MoTa (space group Cmmm) was studied in DFT-r2SCAN, where its mass per unit volume equals 13.73 g/cc, its nearest-neighbor distance averaged over all atoms equals 2.747 Å, its a equals 3.224 Å, its lattice parameter b equals 4.670 Å, its unit cell dimension c equals 4.449 Å and its Ta-site bond length averaged over the 14 nearest neighbours equals 2.978 Å.